optB88-vdW//rev-vdW-DF2 predicts that the reaction Ru(EtCp)2* → Ru(cyclo[C(CH2CH3)CCHCHCH])(EtCp)* + H* on Ru(10-15) precovered with 1.2 (EtCp) per nm² (supercell area of 1.69 nm²) (remark: the same calculation in rev-vdW-DF2 missed its lab check on clean surfaces' barriers; an adsorbate's ring lies on the surface, and has nearly left its metal; an adsorbed state may be short-lived) has a forward activation barrier from the adsorbed reactant of 0.61 eV.
optB88-vdW//rev-vdW-DF2 gives the elementary step cyclo[CCHCHCHCHCH]* → cyclo[CCCHCHCHCH]* + H* on the Rh(100) surface (remark: the same calculation in rev-vdW-DF2 missed its lab check) a forward activation barrier from the adsorbed reactant of 0.49 eV.
optB88-vdW//rev-vdW-DF2 predicts that decomposition of adsorbed HCOOH to adsorbed HCO and adsorbed OH on the Ir(100) surface (remark: the same calculation in rev-vdW-DF2 missed its lab check) has a forward activation barrier from the adsorbed reactant of 0.23 eV and an Ea,app (from the gas-phase reactant) of -0.64 eV.